Simulation summary

formula, space group, case, functional, remark, result
Sr3Hg, #225, -, DFT (PBE), -, DOS near EF (about ±0.2 eV) 0.933 states/eV per atom; ⟨vF⟩ 2.961 10⁵ m/s
PbAlAsSe, #123, lattice fixed to that of SnAlAsSe, DFT (PBE), -, DOS near EF (about ±0.2 eV) 0.230 states/eV per atom; ⟨vF⟩ 9.949 10⁵ m/s
B2 ScRu, #221, +1.5% strain applied along the [110] axis, DFT (PBE), -, DOS near EF (about ±0.2 eV) 0.944 states/eV per atom; ⟨vF⟩ 5.083 10⁵ m/s; E_strained − E_unstrained 1.564 meV atom⁻¹; uniaxial stress σ (positive in tension) 1.989 GPa
VGe3, Pm-3n, -, DFT (PBEsol), -, DOS near EF (about ±0.2 eV) 0.547 states/eV per atom; largest local spin magnetic moment μ_spin 1.305 μB
RuSb4, #14, -, DFT (PBE), -, DOS near EF (about ±0.2 eV) 0.496 states/eV per atom; polycrystalline shear modulus in the Voigt-Reuss-Hill approximation 26.59 GPa; VRH-averaged elastic modulus E 71.70 GPa; νH 0.348; longitudinal sound speed in the polycrystalline material 3.882 km/s; transverse wave speed cT in a polycrystalline solid 1.875 km/s
In2Ga3Sb5, R3m, -, DFT (PBEsol), -, DOS near EF (about ±0.2 eV) 0.035 states/eV per atom
Hf3Si2, #194, -, DFT (PBE), -, DOS near EF (about ±0.2 eV) 0.569 states/eV per atom
Mo2NbGe6, C222, -, PBE+SOC, -, DOS near EF (about ±0.2 eV) 0.402 states/eV per atom
ordered Sn0.5Ge0.5, #119, -, DFT (LDA), -, DOS near EF (about ±0.2 eV) 0.412 states/eV per atom; ⟨vF⟩ 12.97 10⁵ m/s
W3Mo2, Fmmm, -2% biaxial strain in the (001) plane, revTPSS, -, DOS near EF (about ±0.2 eV) 0.496 states/eV per atom
TaZr3Si2Ge2, Pm, -, DFT (PBE), -, DOS near EF (about ±0.2 eV) 0.428 states/eV per atom
ordered W0.2Mo0.8, #87, "(100) biaxial strain, ε = +1%", DFT (LDA), -, DOS near EF (about ±0.2 eV) 0.577 states/eV per atom; E_strained − E_unstrained 4.314 meV atom⁻¹; mean biaxial stress (tension positive) 4.965 GPa
tantalum diarsenide, #139, -, rev-vdW-DF2, -, DOS near EF (about ±0.2 eV) 0.469 states/eV per atom; ⟨vF⟩ 8.683 10⁵ m/s
Fe2PtNi, #47, -, LAK, -, DOS near EF (about ±0.2 eV) 0.546 states/eV per atom; ⟨vF⟩ 4.912 10⁵ m/s; spin polarisation near the Fermi level -54.75 %; largest local spin magnetic moment μ_spin 3.101 μB
HfTaC2, #115, "(100) biaxial strain, ε = +2%", vdW-DF, -, DOS near EF (about ±0.2 eV) 0.357 states/eV per atom; ⟨vF⟩ 5.581 10⁵ m/s; E_strained − E_unstrained 11.88 meV atom⁻¹; mean biaxial stress (tension positive) 6.149 GPa
Cu3Al5, Pm, -, DFT (PBE), -, DOS near EF (about ±0.2 eV) 0.300 states/eV per atom
BaNaAl8, C2/m, on the lattice of BaSrAl8, AM05, doubtful, DOS near EF (about ±0.2 eV) 0.281 states/eV per atom
LaSb2As3, #187, "(10-10) biaxial strain, ε = +1.5%", r²SCAN+D3(BJ), doubtful, DOS near EF (about ±0.2 eV) 0.286 states/eV per atom
HfTaSe4, C2/m, -, DFT (LDA), -, DOS near EF (about ±0.2 eV) 0.359 states/eV per atom
gallium monophosphide, #187, -, revPBE, -, DOS near EF (about ±0.2 eV) 0.397 states/eV per atom; ⟨vF⟩ 10.57 10⁵ m/s
B2 RuTa, #221, -, DFT (PBEsol), -, DOS near EF (about ±0.2 eV) 1.489 states/eV per atom; ⟨vF⟩ 3.480 10⁵ m/s
MoReS4, -, "2D sheet, in-plane strain: -1.5%, biaxial", DFT (PBEsol), -, DOS near EF (about ±0.2 eV) 0.459 states/eV per atom; E_strained − E_unstrained 4.891 meV atom⁻¹; average in-plane stress (tensile positive) -1.984 N/m
HgSbS2, #156, lattice fixed to that of HgSbSe2, PBE+rVV10L, doubtful, DOS near EF (about ±0.2 eV) 0.745 states/eV per atom; ⟨vF⟩ 1.945 10⁵ m/s
ordered W0.5Mo0.5Ge0.5Si1.5, #38, "[010] axis strained by -2.25%, remaining dimensions unchanged", DFT (PBE), doubtful, DOS near EF (about ±0.2 eV) 0.114 states/eV per atom
ordered ZnTe0.75Se0.25, #221, -, DFT (PBE), -, DOS near EF (about ±0.2 eV) 0.492 states/eV per atom
ZrZn2In, #123, -, DFT (PBEsol), -, DOS near EF (about ±0.2 eV) 0.343 states/eV per atom; ⟨vF⟩ 6.115 10⁵ m/s; polycrystalline shear modulus in the Voigt-Reuss-Hill approximation 64.87 GPa; VRH-averaged elastic modulus E 161.3 GPa; second-order elastic constant C11 182.0 GPa; second-order elastic constant C12 71.58 GPa
VSnS2Se2, #156, "(0001) biaxial strain, ε = +0.8%", rev-vdW-DF2, -, DOS near EF (about ±0.2 eV) 0.465 states/eV per atom; spin polarisation near the Fermi level 77.58 %; largest local spin magnetic moment μ_spin 1.200 μB; E_strained − E_unstrained 1.171 meV atom⁻¹; mean biaxial stress (tension positive) 0.963 GPa
PbSiGe6, #38, +1.6% strain applied along the [010] axis, PBEsol+D3, "doubtful: the k-mesh, or the interpolation on it, may be too coarse", DOS near EF (about ±0.2 eV) 0.077 states/eV per atom
Pt2NiCuAl5, P3m1, "+1.5% uniaxial strain along [0001], other dimensions held", DFT (PBEsol), -, DOS near EF (about ±0.2 eV) 0.485 states/eV per atom; uniaxial stress σ (positive in tension) 2.525 GPa
PtPbSeTe, P4/mmm, -, DFT (PBEsol), -, DOS near EF (about ±0.2 eV) 0.413 states/eV per atom; ⟨vF⟩ 9.635 10⁵ m/s
Ce4AuPdCu2, #47, at a pressure of 1 GPa, DFT (PBE), -, DOS near EF (about ±0.2 eV) 2.247 states/eV per atom
cubic Laves phase HfZn2, -, -, DFT (PBEsol), -, DOS near EF (about ±0.2 eV) 1.164 states/eV per atom; polycrystalline shear modulus in the Voigt-Reuss-Hill approximation 64.17 GPa; VRH-averaged elastic modulus E 164.5 GPa; second-order elastic constant C11 210.5 GPa; second-order elastic constant C12 83.27 GPa; second-order elastic constant C44 64.54 GPa